Simulation summary

monoclinic Ce2CuS4 in P21/m, No. 11 by r²SCAN → formation energy -1.80 eV per atom
tetragonal La2Pt3InSi4 in P-4m2, No. 115 by r²SCAN → interband ε2 (3 eV) 14, interband ε2 (5 eV) 8.8